Ga2RuMgBa (space group #123) was studied in DFT-r2SCAN, where its calculated energy gap equals 0.00 eV. NaU(SO4)2·H2O (space group #154) was studied in DFT-HSE06, where its calculated energy gap equals 3.40 eV. BaVOF4 (space group Pca21) was studied in r²SCAN+U, where its magnetic moment on the vanadium atom equals 0.77 μ_B and its magnetic moment on the oxygen atom equals -0.09 μ_B. Within r²SCAN+rVV10, MgSrBaSbAs (space group #36) is found to have an elastic stiffness C11 of 71.7 GPa, an elastic stiffness C12 of 18.5 GPa, an elastic stiffness C13 of 28.3 GPa, an elastic stiffness C22 of 53.9 GPa, an elastic stiffness C23 of 26.2 GPa and an elastic stiffness C33 of 68.9 GPa. Within DFT-r2SCAN, Y2Ag3Cd3 (space group R3m) is found to have an interband ε2 at 3 eV of 11 and an interband ε2 at 5 eV of 9.0. Within DFT-r2SCAN, RuCoLaSi2 (space group #119) is found to have a mean net atomic charge of La from Bader analysis of 1.55 e, a mean net atomic charge of Co from Bader analysis of -0.40 e, a mean net atomic charge of Ru from Bader analysis of -1.26 e and a mean net atomic charge of Si from Bader analysis of 0.05 e. Within DFT-r2SCAN, InNiY2 (space group #123) is found to have a V/N of 22.8 Å3/atom. Within DFT-r2SCAN, SnAg2Sr5 (space group #140) is found to have a formation energy of -0.41 eV atom⁻¹.